Calculated properties

Formula; Space group; System; Method; Result
FeCo4Al3; P4/mmm; (110) surface, 8.0 Å film; r2SCAN; "electronic density of states near the Fermi level (within about 0.2 eV) 0.406 states/eV per atom; near-E_F spin polarization -10.50 %; highest spin moment of any atom 3.105 μ_B"
WRu2Zn; P4/mmm; (110) surface, 6.5 Å film; r²SCAN+D3(BJ)-ATM; work function φ 4.92 eV